r2SCAN predicts that La2Pd3Au4 (Fmmm, no. 69) (biaxial ε_∥ = -1%, (100) plane) has a density of electronic states g(E) within roughly 0.2 eV on either side of the Fermi level of 0.388 states/eV per atom, an elastic strain energy of 2.955 meV atom⁻¹ and an average in-plane stress (tensile positive) of -2.315 GPa.